Computed values

With r2SCAN meta-GGA, we obtain for As_P in P1 Pt3 Y1 (Pm) (sublattice concentration 1/6) a unit-cell parameter a of 3.984 Å, a unit cell dimension b of 3.986 Å, a c-axis length of 5.513 Å, an average of the 5 shortest interatomic distances from the doping site of 2.429 Å and a lattice volume change on a per-atom basis of 0.926 %.
Calculations on I_Se in Cu2 Mg1 Se4 Sn1 (P-42m) (6.25% I doping) with r2SCAN meta-GGA yield a unit-cell parameter a of 5.845 Å, a c-axis length of 5.769 Å, an average of the 4 shortest interatomic distances from the doping site of 2.848 Å and a lattice volume change on a per-atom basis of 2.683 %.
Calculations on Cd substituting for Ag in Mg2AgGaSe4 (I-42m) (1 in 8) with r2SCAN meta-GGA yield a unit-cell parameter a of 6.018 Å, a c-axis length of 11.39 Å, an average of the 4 shortest interatomic distances from the doping site of 2.686 Å and a lattice volume change on a per-atom basis of 0.770 %.
Calculations on V substituting for Au in Au3Cu (Pm-3m) (1 in 24) with r2SCAN meta-GGA yield a unit-cell parameter a of 4.006 Å, an average of the 12 shortest interatomic distances from the doping site of 2.797 Å and a lattice volume change on a per-atom basis of -0.436 %.
Calculations on P substituting for S (site 2 of 4) in In3Ga5Se4S4 (P1) (1 in 8) with rVV10 yield a unit-cell parameter a of 3.872 Å, a unit cell dimension b of 6.738 Å, a c-axis length of 16.22 Å, an average of the 3 shortest interatomic distances from the doping site of 2.433 Å and a lattice volume change on a per-atom basis of -0.691 %.
Calculations on Ti5Si3O (P63/mcm) with r2SCAN meta-GGA yield a unit-cell parameter a of 7.407 Å and a c-axis length of 5.122 Å.
With r2SCAN meta-GGA, we obtain for Cu_Co (next to 4 Al and 4 Co) in Al1 Co3 (Fm-3m) (sublattice concentration 1/24) a unit-cell parameter a of 5.664 Å, an average of the 8 shortest interatomic distances from the doping site of 2.482 Å and a lattice volume change on a per-atom basis of 0.483 %.
With r2SCAN+D3(BJ), we obtain for Ge_In (site 1 of 2) in In3 Te4 (R-3m) (sublattice concentration 1/12) a unit-cell parameter a of 4.267 Å, a c-axis length of 40.94 Å, an average of the 6 shortest interatomic distances from the doping site of 2.970 Å and a lattice volume change on a per-atom basis of -0.613 %.
With r2SCAN+D3(BJ), we obtain for N substituting for S in Ga2SeS (R-3m) (1 in 8) a unit-cell parameter a of 3.660 Å, a c-axis length of 46.23 Å, an average of the 3 shortest interatomic distances from the doping site of 1.934 Å and a lattice volume change on a per-atom basis of -3.189 %.
Calculations on Sn_Al in Al4 Fe7 Ge6 (Im-3m) (sublattice concentration 1/8) with DFT (PBEsol) yield a unit-cell parameter a of 7.660 Å, an average of the 12 shortest interatomic distances from the doping site of 2.774 Å and a lattice volume change on a per-atom basis of 1.345 %.
With DFT (PBEsol), we obtain for Al5 Fe3 (P4/mmm) a unit-cell parameter a of 2.933 Å and a c-axis length of 11.37 Å.
With HSE06 hybrid DFT, we obtain for Ga_Al in a sheet of Al1 As1 S1 Si1 (sublattice concentration 1/12) a unit-cell parameter a of 3.640 Å, a separation of the outermost nuclei along the surface normal of 4.522 Å, an average of the 4 shortest interatomic distances from the doping site of 2.381 Å and a per-atom area change ΔA/A0 of 0.068 %.
With r2SCAN+D3(BJ), we obtain for Si substituting for Ga (site 3 of 4) in Ga4SeS3 (P-6m2) (1 in 32) a unit-cell parameter a of 3.626 Å, a c-axis length of 31.26 Å, an average of the 4 shortest interatomic distances from the doping site of 2.256 Å and a lattice volume change on a per-atom basis of -0.259 %.
With r2SCAN meta-GGA, we obtain for Mn_V (site 2 of 3) in Cr1 V5 (Cmmm) (20% Mn doping) a unit-cell parameter a of 4.033 Å, a unit cell dimension b of 12.65 Å, a c-axis length of 2.896 Å, an average of the 14 shortest interatomic distances from the doping site of 2.677 Å and a lattice volume change on a per-atom basis of -4.558 %.
Calculations on Mo2 Pd1 V3 (P4/mmm) with r2SCAN meta-GGA yield a unit-cell parameter a of 3.078 Å and a c-axis length of 9.080 Å.
With r2SCAN meta-GGA, we obtain for Al3 Sc5 (I4/mmm) a unit-cell parameter a of 4.336 Å, a c-axis length of 17.54 Å, a crystal density of 3.079 g/cm³, an average nearest-neighbor distance ⟨dNN⟩ of 2.989 Å and a closest atom–atom distance of 2.963 Å.